Relaxed structures from a DFT study of Hf on Au's site at the 1/2⟨110⟩ edge dislocation in Au (Fm-3m)

They can include metastable forms and reference structures, such as a clean host or a free molecule. Learned potentials proposed many of the starting structures, and made any amorphous part.

The defect in the dipole's cell (Au743Hf), relaxed in PBEsol with the first 500 atoms held:
744
Lattice="45.2454 0 0 0.075 28.1256 2.5003 0 0 10.0012" pbc="T T T"
Au 8.725 1.284 0.74
Au 23.876 1.319 0.722
Au 11.742 1.388 0.701
Au 14.77 1.437 0.68
Au 17.816 1.442 0.676
Au 20.855 1.407 0.688
Au 36.059 7.801 0.727
Au 38.954 7.782 0.73
Au 41.85 7.791 0.73
Au 44.748 7.834 0.726
Au 2.397 7.917 0.72
Au 30.279 7.947 0.721
Au 33.164 7.853 0.723
Au 5.265 8.04 0.729
Au 27.429 8.082 0.746
Au 5.706 1.143 0.784
Au 26.898 1.184 0.766
Au 8.085 8.195 0.786
Au 24.631 8.24 0.828
Au 10.857 8.327 0.906
Au 21.872 8.342 0.965
Au 19.122 8.338 1.106
Au 13.607 8.359 1.054
Au 16.362 8.323 1.15
Au 13.216 3.692 1.431
Au 16.287 3.703 1.404
Au 19.368 3.695 1.414
Au 7.133 3.493 1.539
Au 25.469 3.533 1.517
Au 10.166 3.622 1.484
Au 22.427 3.647 1.46
Au 1.121 3.234 1.616
Au 31.498 3.261 1.604
Au 4.117 3.352 1.584
Au 28.494 3.389 1.567
Au 40.397 10.148 1.553
Au 0.866 10.234 1.57
Au 34.683 10.187 1.561
Au 37.539 10.153 1.553
Au 43.256 10.17 1.56
Au 3.706 10.35 1.588
Au 31.834 10.263 1.575
Au 29.002 10.393 1.602
Au 6.524 10.511 1.628
Au 26.188 10.561 1.65
Au 9.333 10.673 1.691
Au 23.378 10.706 1.72
Au 6.395 17.71 1.705
Au 26.344 17.747 1.695
Au 9.23 17.838 1.727
Au 12.082 17.915 1.736
Au 14.941 17.947 1.742
Au 17.8 17.95 1.741
Au 20.657 17.926 1.733
Au 23.508 17.863 1.718
Au 12.148 10.764 1.77
Au 14.959 10.774 1.836
Au 17.758 10.766 1.849
Au 20.563 10.766 1.799
Au 14.734 5.961 2.128
Au 17.836 5.956 2.11
Au 11.62 5.932 2.216
Au 20.948 5.943 2.174
Au 27.104 5.74 2.337
Au 8.536 5.837 2.303
Au 24.056 5.868 2.272
Au 33.065 5.519 2.405
Au 36.009 5.46 2.419
Au 41.877 5.451 2.424
Au 44.818 5.5 2.414
Au 2.53 5.586 2.391
Au 30.101 5.614 2.378
Au 5.511 5.705 2.356
Au 2.242 12.672 2.435
Au 30.476 12.711 2.441
Au 22.379 27.209 2.439
Au 13.37 27.258 2.431
Au 16.373 27.289 2.425
Au 19.377 27.273 2.427
Au 5.064 12.825 2.466
Au 27.656 12.873 2.475
Au 7.881 12.995 2.504
Au 24.837 13.035 2.514
Au 10.707 13.117 2.546
Au 4.35 26.916 2.527
Au 28.402 26.956 2.511
Au 7.366 27.061 2.485
Au 25.385 27.099 2.469
Au 10.372 27.181 2.451
Au 22.01 13.134 2.558
Au 13.537 13.169 2.586
Au 16.361 13.175 2.608
Au 19.182 13.169 2.596
Au 7.691 20.152 2.58
Au 10.581 20.245 2.574
Au 25.055 20.183 2.568
Au 13.479 20.298 2.568
Au 16.376 20.317 2.565
Au 19.271 20.307 2.564
Au 22.166 20.265 2.566
Au 10.233 1.343 3.22
Au 25.387 1.255 3.243
Au 13.253 1.419 3.188
Au 16.292 1.444 3.176
Au 19.338 1.43 3.18
Au 22.366 1.37 3.203
Au 34.611 7.822 3.225
Au 37.507 7.788 3.229
Au 40.402 7.783 3.231
Au 43.299 7.808 3.229
Au 0.952 7.87 3.223
Au 31.719 7.895 3.221
Au 3.836 7.973 3.221
Au 28.848 8.009 3.228
Au 6.682 8.115 3.25
Au 4.198 1.07 3.305
Au 28.408 1.109 3.289
Au 7.216 1.216 3.263
Au 26.023 8.162 3.279
Au 9.475 8.27 3.34
Au 3.63 15.142 3.306
Au 29.1 15.185 3.305
Au 6.448 15.313 3.343
Au 26.282 15.355 3.34
Au 23.248 8.304 3.393
Au 9.273 15.454 3.371
Au 12.109 15.536 3.394
Au 20.619 15.545 3.396
Au 23.454 15.48 3.37
Au 14.947 15.566 3.411
Au 17.783 15.567 3.412
Au 6.047 22.423 3.434
Au 9.021 22.534 3.402
Au 26.699 22.46 3.42
Au 11.973 22.612 3.381
Au 20.78 22.63 3.375
Au 23.728 22.563 3.391
Au 14.911 22.654 3.371
Au 17.844 22.66 3.369
Au 12.233 8.358 3.48
Au 20.498 8.352 3.541
Au 14.983 8.34 3.616
Au 17.743 8.322 3.647
Au 14.748 3.701 3.913
Au 17.829 3.701 3.905
Au 20.9 3.68 3.934
Au 26.984 3.461 4.044
Au 8.648 3.562 4.013
Au 23.95 3.597 3.988
Au 11.689 3.666 3.956
Au 2.616 3.289 4.102
Au 29.999 3.321 4.088
Au 5.622 3.421 4.063
Au 38.968 10.148 4.053
Au 33.257 10.219 4.068
Au 36.11 10.166 4.057
Au 41.827 10.155 4.056
Au 44.685 10.196 4.064
Au 2.288 10.285 4.078
Au 30.415 10.321 4.086
Au 5.117 10.426 4.105
Au 27.593 10.475 4.123
Au 7.929 10.596 4.157
Au 24.784 10.642 4.183
Au 10.74 10.73 4.23
Au 4.986 17.629 4.186
Au 27.755 17.67 4.177
Au 7.81 17.78 4.218
Au 24.928 17.812 4.209
Au 10.655 17.883 4.233
Au 13.511 17.936 4.24
Au 19.228 17.942 4.238
Au 22.084 17.901 4.227
Au 16.371 17.952 4.243
Au 7.445 24.777 4.207
Au 25.305 24.813 4.193
Au 10.434 24.886 4.177
Au 22.317 24.912 4.167
Au 13.409 24.956 4.161
Au 16.376 24.985 4.156
Au 19.343 24.97 4.157
Au 21.971 10.748 4.261
Au 13.555 10.776 4.307
Au 19.159 10.769 4.331
Au 16.359 10.767 4.351
Au 16.286 5.958 4.608
Au 19.389 5.955 4.633
Au 22.508 5.913 4.725
Au 13.179 5.955 4.667
Au 7.017 5.772 4.833
Au 25.588 5.808 4.809
Au 10.07 5.893 4.764
Au 1.049 5.539 4.904
Au 34.539 5.485 4.914
Au 43.346 5.471 4.921
Au 4.016 5.642 4.875
Au 31.586 5.562 4.893
Au 28.608 5.674 4.86
Au 0.826 12.616 4.923
Au 31.89 12.647 4.927
Au 11.871 27.226 4.939
Au 20.878 27.247 4.931
Au 14.871 27.28 4.927
Au 17.875 27.287 4.926
Au 3.654 12.743 4.95
Au 29.065 12.788 4.957
Au 6.472 12.912 4.985
Au 26.247 12.959 4.994
Au 9.293 13.065 5.025
Au 23.424 13.094 5.036
Au 5.859 26.99 5.006
Au 26.892 27.03 4.989
Au 8.871 27.126 4.967
Au 23.88 27.16 4.952
Au 12.122 13.151 5.067
Au 14.95 13.175 5.101
Au 17.771 13.173 5.106
Au 20.595 13.158 5.079
Au 6.256 20.09 5.077
Au 26.49 20.126 5.065
Au 9.134 20.204 5.078
Au 23.612 20.23 5.068
Au 12.03 20.277 5.071
Au 14.928 20.312 5.066
Au 17.823 20.316 5.064
Au 20.719 20.291 5.065
Au 8.725 1.284 5.741
Au 23.876 1.319 5.722
Au 11.742 1.388 5.702
Au 14.77 1.437 5.68
Au 17.816 1.442 5.676
Au 20.855 1.407 5.689
Au 36.059 7.801 5.728
Au 38.954 7.782 5.73
Au 41.85 7.791 5.731
Au 44.748 7.834 5.727
Au 2.397 7.917 5.721
Au 30.279 7.947 5.722
Au 33.164 7.853 5.723
Au 5.265 8.04 5.729
Au 27.429 8.082 5.746
Au 5.706 1.143 5.785
Au 26.898 1.184 5.767
Au 8.085 8.195 5.787
Au 24.631 8.24 5.829
Au 5.039 15.228 5.826
Au 27.692 15.272 5.823
Au 10.857 8.327 5.907
Au 7.859 15.39 5.858
Au 24.869 15.425 5.856
Au 10.69 15.503 5.884
Au 22.037 15.52 5.884
Au 13.528 15.556 5.904
Au 16.365 15.569 5.914
Au 19.2 15.56 5.907
Au 7.538 22.482 5.917
Au 25.21 22.516 5.904
Au 10.499 22.578 5.89
Au 13.443 22.638 5.875
Au 19.311 22.649 5.871
Au 22.252 22.601 5.881
Au 16.378 22.661 5.87
Au 21.872 8.342 5.966
Au 19.122 8.338 6.106
Au 13.607 8.359 6.054
Au 16.362 8.323 6.15
Au 13.216 3.692 6.431
Au 16.287 3.703 6.404
Au 19.368 3.695 6.415
Au 7.133 3.493 6.54
Au 25.469 3.533 6.517
Au 10.166 3.622 6.485
Au 22.427 3.648 6.46
Au 1.121 3.234 6.617
Au 31.498 3.261 6.605
Au 4.117 3.352 6.585
Au 28.494 3.389 6.568
Au 40.397 10.148 6.554
Au 0.866 10.234 6.57
Au 34.683 10.187 6.562
Au 37.539 10.153 6.554
Au 43.256 10.17 6.56
Au 3.706 10.35 6.589
Au 31.834 10.263 6.576
Au 29.002 10.393 6.602
Au 6.524 10.511 6.628
Au 26.188 10.561 6.65
Au 9.333 10.673 6.692
Au 23.378 10.706 6.721
Au 6.395 17.71 6.705
Au 26.344 17.747 6.696
Au 9.23 17.838 6.727
Au 12.082 17.915 6.737
Au 14.941 17.947 6.742
Au 17.8 17.95 6.742
Au 20.657 17.926 6.733
Au 23.508 17.863 6.719
Au 5.942 24.71 6.727
Au 26.807 24.749 6.711
Au 8.942 24.836 6.69
Au 11.923 24.926 6.667
Au 20.829 24.947 6.661
Au 23.809 24.867 6.678
Au 14.893 24.976 6.658
Au 17.859 24.983 6.656
Au 12.148 10.764 6.77
Au 14.959 10.774 6.837
Au 17.758 10.766 6.85
Au 20.563 10.766 6.8
Au 14.734 5.961 7.129
Au 17.836 5.956 7.11
Au 11.62 5.933 7.217
Au 20.948 5.943 7.175
Au 27.104 5.74 7.338
Au 8.536 5.837 7.304
Au 24.056 5.868 7.272
Au 33.065 5.519 7.405
Au 36.009 5.46 7.42
Au 41.877 5.451 7.425
Au 44.818 5.5 7.414
Au 2.53 5.586 7.392
Au 30.101 5.614 7.378
Au 5.511 5.705 7.356
Au 2.242 12.672 7.436
Au 30.476 12.711 7.442
Au 22.379 27.209 7.44
Au 13.37 27.258 7.432
Au 16.373 27.289 7.426
Au 19.377 27.273 7.427
Au 5.064 12.825 7.467
Au 27.656 12.873 7.475
Au 7.881 12.995 7.505
Au 24.837 13.035 7.515
Au 10.707 13.117 7.547
Au 4.35 26.916 7.527
Au 28.402 26.956 7.511
Au 7.366 27.061 7.486
Au 25.385 27.099 7.47
Au 10.372 27.181 7.452
Au 22.01 13.134 7.559
Au 13.537 13.169 7.587
Au 16.361 13.175 7.608
Au 19.182 13.169 7.597
Au 7.691 20.152 7.581
Au 10.581 20.245 7.575
Au 25.055 20.183 7.569
Au 13.479 20.298 7.568
Au 16.376 20.317 7.565
Au 19.271 20.307 7.565
Au 22.166 20.265 7.567
Au 10.233 1.343 8.22
Au 25.387 1.255 8.244
Au 13.253 1.419 8.188
Au 16.292 1.444 8.177
Au 19.338 1.43 8.18
Au 22.366 1.37 8.203
Au 34.611 7.822 8.226
Au 37.507 7.788 8.23
Au 40.402 7.783 8.231
Au 43.299 7.808 8.229
Au 0.952 7.87 8.224
Au 31.719 7.895 8.221
Au 3.836 7.973 8.222
Au 28.848 8.009 8.229
Au 4.198 1.07 8.306
Au 28.408 1.109 8.289
Au 7.216 1.216 8.263
Au 6.682 8.115 8.25
Au 26.023 8.162 8.279
Au 9.475 8.27 8.34
Au 3.63 15.142 8.307
Au 29.1 15.185 8.305
Au 6.448 15.313 8.344
Au 26.282 15.355 8.34
Au 23.248 8.304 8.393
Au 9.273 15.454 8.372
Au 12.109 15.536 8.395
Au 20.619 15.545 8.397
Au 23.454 15.48 8.37
Au 14.947 15.566 8.411
Au 17.783 15.567 8.413
Au 6.047 22.423 8.435
Au 9.021 22.534 8.402
Au 26.699 22.46 8.421
Au 11.973 22.612 8.381
Au 20.78 22.63 8.375
Au 23.728 22.563 8.391
Au 14.911 22.654 8.372
Au 17.844 22.66 8.37
Au 12.233 8.358 8.481
Au 20.498 8.352 8.541
Au 14.983 8.34 8.616
Au 17.743 8.322 8.647
Au 14.749 3.701 8.913
Au 17.829 3.701 8.905
Au 20.9 3.68 8.934
Au 26.984 3.461 9.044
Au 8.648 3.562 9.013
Au 23.95 3.597 8.989
Au 11.689 3.666 8.957
Au 2.616 3.289 9.102
Au 29.999 3.321 9.088
Au 5.622 3.421 9.064
Au 38.968 10.148 9.053
Au 33.257 10.219 9.068
Au 36.11 10.166 9.057
Au 41.827 10.155 9.056
Au 44.685 10.196 9.065
Au 2.288 10.285 9.078
Au 30.415 10.321 9.087
Au 5.117 10.426 9.106
Au 27.593 10.475 9.123
Au 7.928 10.596 9.157
Au 24.784 10.642 9.183
Au 10.74 10.73 9.23
Au 4.986 17.629 9.186
Au 27.755 17.67 9.177
Au 7.81 17.78 9.219
Au 24.928 17.812 9.209
Au 10.655 17.883 9.233
Au 13.511 17.936 9.24
Au 19.228 17.942 9.238
Au 22.084 17.901 9.227
Au 16.371 17.952 9.243
Au 7.445 24.777 9.207
Au 25.305 24.813 9.193
Au 10.434 24.886 9.177
Au 22.317 24.912 9.168
Au 13.409 24.956 9.161
Au 16.376 24.985 9.156
Au 19.343 24.97 9.158
Au 21.971 10.748 9.261
Au 13.555 10.776 9.308
Au 19.159 10.769 9.332
Au 16.359 10.767 9.352
Au 16.286 5.958 9.609
Au 19.389 5.955 9.633
Au 22.508 5.913 9.726
Au 13.179 5.955 9.667
Au 7.017 5.772 9.833
Au 25.588 5.808 9.81
Au 10.07 5.893 9.765
Au 1.049 5.539 9.905
Au 34.539 5.485 9.914
Au 43.346 5.471 9.921
Au 4.016 5.642 9.875
Au 31.586 5.562 9.893
Au 28.608 5.674 9.86
Au 0.826 12.616 9.923
Au 31.89 12.647 9.928
Au 11.871 27.226 9.94
Au 20.878 27.247 9.932
Au 14.871 27.28 9.928
Au 17.875 27.287 9.926
Au 3.654 12.743 9.951
Au 29.065 12.788 9.958
Au 6.472 12.912 9.985
Au 26.247 12.959 9.995
Au 9.293 13.065 10.026
Au 23.424 13.094 10.037
Au 5.859 26.99 10.006
Au 26.892 27.03 9.989
Au 8.871 27.126 9.967
Au 23.88 27.16 9.953
Au 12.122 13.151 10.068
Au 14.95 13.175 10.101
Au 17.771 13.173 10.107
Au 20.595 13.158 10.08
Au 6.256 20.09 10.078
Au 26.49 20.126 10.065
Au 9.134 20.204 10.079
Au 23.612 20.23 10.069
Au 12.03 20.277 10.071
Au 14.928 20.312 10.066
Au 17.823 20.316 10.065
Au 20.719 20.291 10.066
Au 5.039 15.228 10.826
Au 27.692 15.272 10.824
Au 7.859 15.39 10.859
Au 24.869 15.425 10.856
Au 10.69 15.503 10.884
Au 22.037 15.52 10.884
Au 13.528 15.556 10.905
Au 16.365 15.569 10.915
Au 19.2 15.56 10.907
Au 7.538 22.482 10.917
Au 25.21 22.516 10.904
Au 10.499 22.578 10.89
Au 13.443 22.638 10.875
Au 19.311 22.649 10.872
Au 22.252 22.601 10.882
Au 16.378 22.661 10.87
Au 5.941 24.71 11.727
Au 26.807 24.749 11.712
Au 8.942 24.836 11.691
Au 11.923 24.926 11.668
Au 20.829 24.947 11.661
Au 23.809 24.867 11.679
Au 14.893 24.976 11.658
Au 17.859 24.983 11.656
Au 32.925 0.915 0.844
Au 2.692 1.002 0.824
Au 29.916 1.037 0.81
Au 35.927 0.841 0.867
Au 38.932 0.815 0.867
Au 41.936 0.829 0.871
Au 44.935 0.891 0.853
Au 37.454 3.124 1.637
Au 40.42 3.119 1.639
Au 34.482 3.171 1.626
Au 43.389 3.155 1.633
Au 0.772 17.391 1.588
Au 31.969 17.423 1.587
Au 3.581 17.542 1.659
Au 29.161 17.584 1.653
Au 38.999 19.776 2.125
Au 36.236 19.744 2.204
Au 41.764 19.735 2.198
Au 38.944 5.442 2.422
Au 36.144 12.545 2.39
Au 38.979 12.529 2.38
Au 41.815 12.534 2.389
Au 33.305 12.597 2.412
Au 44.656 12.573 2.409
Au 44.513 19.747 2.355
Au 33.488 19.77 2.36
Au 2.03 19.862 2.488
Au 30.722 19.899 2.486
Au 4.834 20.02 2.565
Au 27.914 20.058 2.554
Au 34.448 26.709 2.602
Au 37.474 26.665 2.619
Au 40.529 26.66 2.621
Au 43.555 26.69 2.609
Au 1.332 26.78 2.569
Au 31.423 26.813 2.557
Au 34.748 14.948 3.219
Au 37.576 14.923 3.193
Au 40.398 14.917 3.192
Au 43.226 14.929 3.218
Au 1.19 0.94 3.342
Au 31.422 0.97 3.33
Au 0.808 15.003 3.264
Au 31.922 15.036 3.265
Au 37.423 0.826 3.37
Au 40.44 0.82 3.372
Au 34.413 0.886 3.363
Au 43.449 0.869 3.369
Au 32.775 22.209 3.55
Au 3.036 22.291 3.48
Au 29.707 22.328 3.465
Au 45.21 22.182 3.565
Au 35.98 22.146 3.654
Hf 38.995 22.118 3.68
Au 42.007 22.134 3.661
Au 38.994 17.324 3.945
Au 36.191 17.323 3.978
Au 41.796 17.313 3.976
Au 44.608 17.346 4.046
Au 33.379 17.371 4.048
Au 35.968 3.144 4.134
Au 38.937 3.122 4.135
Au 41.905 3.134 4.138
Au 32.986 3.216 4.121
Au 44.883 3.195 4.13
Au 2.177 17.46 4.127
Au 30.566 17.499 4.123
Au 4.434 24.638 4.248
Au 28.315 24.678 4.233
Au 34.406 24.428 4.346
Au 1.402 24.502 4.302
Au 31.346 24.535 4.288
Au 37.485 24.407 4.396
Au 40.509 24.401 4.401
Au 43.588 24.409 4.356
Au 37.627 19.776 4.656
Au 40.373 19.774 4.651
Au 34.868 19.748 4.781
Au 43.132 19.734 4.775
Au 37.477 5.445 4.924
Au 40.41 5.44 4.927
Au 37.561 12.533 4.885
Au 40.397 12.528 4.884
Au 43.235 12.549 4.898
Au 34.724 12.567 4.901
Au 0.64 19.796 4.925
Au 32.114 19.828 4.926
Au 3.421 19.943 5.036
Au 29.329 19.981 5.03
Au 2.839 26.844 5.049
Au 29.914 26.881 5.035
Au 35.943 26.696 5.119
Au 39.001 26.679 5.128
Au 42.059 26.685 5.124
Au 45.066 26.727 5.088
Au 32.935 26.754 5.079
Au 36.164 14.932 5.705
Au 38.987 14.921 5.689
Au 41.809 14.921 5.703
Au 33.336 14.986 5.743
Au 44.638 14.961 5.742
Au 2.692 1.001 5.825
Au 29.917 1.036 5.811
Au 2.221 15.065 5.786
Au 30.51 15.104 5.786
Au 35.922 0.845 5.867
Au 38.932 0.82 5.862
Au 41.94 0.833 5.871
Au 32.923 0.916 5.85
Au 44.937 0.892 5.859
Au 28.196 22.396 5.94
Au 1.515 22.228 6.017
Au 31.225 22.262 6.001
Au 4.549 22.358 5.955
Au 43.657 22.149 6.088
Au 34.326 22.169 6.074
Au 40.512 22.147 6.18
Au 37.475 22.152 6.176
Au 34.789 17.344 6.51
Au 37.592 17.323 6.457
Au 40.395 17.319 6.455
Au 43.198 17.327 6.508
Au 37.454 3.122 6.638
Au 40.42 3.117 6.641
Au 34.481 3.173 6.63
Au 43.39 3.157 6.636
Au 0.769 17.393 6.587
Au 31.973 17.426 6.586
Au 3.58 17.542 6.66
Au 29.162 17.584 6.653
Au 45.128 24.448 6.827
Au 32.867 24.475 6.815
Au 2.92 24.567 6.774
Au 29.829 24.605 6.759
Au 35.916 24.412 6.872
Au 38.997 24.417 6.92
Au 42.079 24.401 6.879
Au 39 19.764 7.147
Au 36.238 19.764 7.209
Au 41.761 19.756 7.202
Au 38.944 5.439 7.425
Au 36.143 12.546 7.391
Au 38.979 12.529 7.38
Au 41.816 12.535 7.389
Au 33.307 12.601 7.414
Au 44.654 12.577 7.41
Au 33.49 19.777 7.357
Au 44.51 19.753 7.352
Au 2.027 19.861 7.491
Au 30.726 19.899 7.488
Au 4.834 20.02 7.564
Au 27.915 20.058 7.553
Au 34.439 26.713 7.601
Au 37.47 26.671 7.621
Au 40.532 26.666 7.623
Au 43.564 26.694 7.608
Au 1.33 26.779 7.571
Au 31.425 26.812 7.559
Au 37.577 14.922 8.197
Au 40.397 14.916 8.196
Au 43.222 14.937 8.221
Au 34.752 14.955 8.222
Au 1.19 0.941 8.343
Au 31.422 0.971 8.331
Au 0.807 15.003 8.264
Au 31.922 15.036 8.265
Au 37.431 0.817 8.367
Au 40.432 0.811 8.369
Au 34.427 0.872 8.36
Au 43.435 0.854 8.366
Au 32.772 22.208 8.539
Au 3.036 22.291 8.483
Au 29.706 22.328 8.468
Au 35.868 22.151 8.648
Au 45.211 22.181 8.555
Au 38.995 22.139 8.697
Au 42.119 22.139 8.655
Au 38.994 17.33 8.946
Au 36.191 17.333 8.976
Au 41.796 17.323 8.974
Au 44.609 17.348 9.046
Au 33.377 17.373 9.048
Au 35.97 3.14 9.134
Au 38.937 3.115 9.138
Au 41.902 3.129 9.138
Au 32.992 3.211 9.119
Au 44.877 3.189 9.129
Au 2.176 17.46 9.126
Au 30.566 17.498 9.123
Au 4.433 24.638 9.249
Au 28.316 24.678 9.234
Au 34.387 24.432 9.348
Au 1.401 24.502 9.302
Au 31.347 24.535 9.289
Au 37.456 24.401 9.392
Au 40.54 24.396 9.394
Au 43.607 24.413 9.357
Au 40.386 19.764 9.646
Au 37.613 19.767 9.65
Au 43.139 19.738 9.775
Au 34.86 19.753 9.782
Au 37.477 5.444 9.924
Au 40.41 5.439 9.926
Au 37.561 12.531 9.885
Au 40.397 12.526 9.885
Au 43.237 12.546 9.897
Au 34.723 12.565 9.9
Au 0.643 19.795 9.929
Au 32.11 19.827 9.93
Au 3.424 19.941 10.036
Au 29.326 19.98 10.029
Au 2.841 26.844 10.049
Au 29.913 26.881 10.035
Au 35.959 26.682 10.111
Au 39.001 26.661 10.112
Au 42.044 26.67 10.116
Au 45.067 26.727 10.094
Au 32.936 26.754 10.084
Au 36.16 14.928 10.704
Au 38.987 14.918 10.689
Au 41.814 14.916 10.702
Au 33.334 14.986 10.743
Au 44.64 14.961 10.741
Au 2.221 15.064 10.786
Au 30.51 15.103 10.786
Au 28.197 22.396 10.942
Au 1.507 22.229 11.015
Au 31.233 22.263 10.999
Au 4.548 22.358 10.957
Au 43.66 22.146 11.128
Au 34.323 22.166 11.115
Au 37.475 22.141 11.186
Au 40.516 22.135 11.189
Au 40.394 17.311 11.45
Au 34.787 17.341 11.511
Au 37.593 17.315 11.451
Au 43.2 17.323 11.508
Au 45.125 24.448 11.835
Au 32.869 24.476 11.824
Au 2.918 24.567 11.775
Au 29.831 24.604 11.76
Au 35.909 24.407 11.863
Au 38.999 24.394 11.925
Au 42.085 24.396 11.87
